Calculated properties

With r2SCAN+rVV10, we obtain for C9H19O4PSi [P21] a hole effective mass mh* at 6° to the [101] axis of 8.7 m_0, a hole eff. mass (b direction) of 14 m_0 and a hole effective mass mh* at 2° to the [10−1] axis of 21 m_0. With DFT (r2SCAN), we obtain for rhombohedral lanthanum titanium sulfide (LaTi4S8) [R-3m, #166] a volume per atom of 22 A^3/atom. With DFT (r2SCAN), we obtain for CaLaAuZn [F-43m] a D(EF) with spin-orbit interaction of 0.60 per eV per atom. Calculations on ZnNiVO4 [Imma] with r2SCAN+U yield a magnetization M of 0.4 μB per atom. Calculations on Pd2Pt5Ag [Pbam] with DFT (r2SCAN) yield a volume per atom of 15 A^3/atom. Calculations on tetragonal palladium copper telluride (Pd9Cu2Te) [P4/mmm, #123] with DFT (r2SCAN) yield a D(EF) with spin-orbit interaction of 1.02 per eV per atom. Calculations on orthorhombic Ti-Ni-Sn compound Ti2Ni2Sn [Cmmm, #65] with DFT (r2SCAN) yield an interband ε2 at 0.5 eV of 49, an interband ε2 at 0.75 eV of 47, an interband ε2 at 1 eV of 27, an interband ε2 at 1.25 eV of 21, an interband ε2 at 1.5 eV of 23 and an interband ε2 at 2 eV of 24. Calculations on monoclinic C2H6O6Zn [P21/c, #14] with r2SCAN+rVV10 yield an electron effective mass me* at 14° from the (001) normal of 2.9 m_0, an electron m* at 14° relative to the a axis of 4.5 m_0 and an electron effective mass along [010] of 7.4 m_0. With DFT (r2SCAN), we obtain for rhombohedral gadolinia [R-3c, #167] an average QTAIM atomic volume of Gd of 15.2 Å^3 and an average QTAIM atomic volume of O of 15.4 Å^3. With DFT (r2SCAN), we obtain for rhombohedral strontium zinc platinum oxide (Sr2ZnPtO6) [R-3, #148] a d ln M/d ln V of 0.05 and a bulk modulus B of 145 GPa. With r2SCAN+rVV10, we obtain for orthorhombic CeCl2F2 [Cmmm, #65] an intralayer electron effective mass of 9.2 m_0, a m*_DOS (electrons) of 35 m_0, an effective density of states at the conduction band edge at 300 K of 5.3e+21 per cm³, a ΔE to next CB of 0.00 eV, a mh* of 1.8 m_0 and an in-plane hole effective mass m*h,∥ of 1.4 m_0. With r2SCAN+U, we obtain for monoclinic potassium calcium plutonium oxide (K3CaPu2O6) [C2/m, #12] an ωp of 0.48 eV, a √⟨v_F²⟩ of 0.72 ×10⁵ m/s, a resistivity–mean free path product (ρλ) of 183 ×10⁻¹⁶ Ω m², an ωp,min of 0.10 eV, an ωp,max of 0.80 eV and a figure of merit ρλ along the optimal transport axis of 68.6 ×10⁻¹⁶ Ω m². With DFT (r2SCAN), we obtain for tetragonal La3Ge6N11 [P4bm, #100] a ΔEf of -0.7 eV per atom. Calculations on triclinic cesium manganese sulfide (CsMn5S8) [P1, #1] with DFT (r2SCAN) yield a hole effective mass mh* at 5° from [100] of 0.82 m_0, a hole effective mass at 13° from the b axis of 6.7 m_0 and a mh* (13° from c*) of 10 m_0. Calculations on tetragonal Mg-Nb-Ni compound MgNbNi6 [P4/mmm, #123] with DFT (r2SCAN) yield an ωp of 2.57 eV, a √⟨v_F²⟩ of 2.36 ×10⁵ m/s, a resistivity–mean free path product (ρλ) of 23.7 ×10⁻¹⁶ Ω m², an ωp,min of 1.58 eV, an ωp,max of 2.94 eV and a figure of merit ρλ along the optimal transport axis of 20.0 ×10⁻¹⁶ Ω m². Calculations on VMn2Co3 [Cmmm] with DFT (r2SCAN) yield a V 3d partial density of states at the Fermi level per eV per V atom of 0.77, a Mn 3d partial density of states at the Fermi level per eV per Mn atom of 0.23 and a Co 3d partial density of states at the Fermi level per eV per Co atom of 0.17. With DFT (r2SCAN), we obtain for Ba3Si4 [P42/mnm] an E_above_hull of 0.0 meV/atom, an atomisation energy per atom of 4.05 eV per atom and a ρ of 3.97 g/cm³. With hybrid DFT (HSE06), we obtain for K3Sb(NO3)3F3 [Cmc21] a calculated band gap of 5.3 eV. With DFT (r2SCAN), we obtain for trigonal AlGeO3 [P-31m, #162] a me* in the ab plane of 0.51 m_0 and an electron effective mass along the c axis of 0.36 m_0. With r2SCAN+rVV10, we obtain for monoclinic AgB2PO6 [C2/c, #15] an E_above_hull of 105 meV/atom, an atomisation energy per atom of 5.75 eV per atom and a ρ of 3.83 g/cm³. Calculations on rhombohedral calcium rhodium antimonide (CaRhSb2) [R3m, #160] with r2SCAN+rVV10 yield a density of states at the Fermi level of 0.39 per eV per atom. With r2SCAN+rVV10, we obtain for Mg2SBr2 [R-3m] a mh (∥ ab) of 1.6 m_0 and a mh* along c of 5.3 m_0. Calculations on D-type erbium disilicate with DFT (r2SCAN) (remark: 4f levels left out) yield a pressure derivative of the band gap of 29.4 meV/GPa, a calculated V(dE_g/dV) of -4.43 eV, a calculated derivative of the smallest direct gap with respect to ln V of -4.48 eV and a bulk modulus B of 151 GPa. With DFT (r2SCAN), we obtain for tetragonal tungsten manganese aluminum boride (W2Mn5AlB2) [P4/mbm, #127] an EFG Vzz (B) of -0.52 ×10²¹ V/m², an EFG asymmetry parameter η at the B site of 0.03, a B quadrupolar coupling constant CQ (absolute value) of 0.509 MHz and a max. NQR freq. (B) of 0.254 MHz.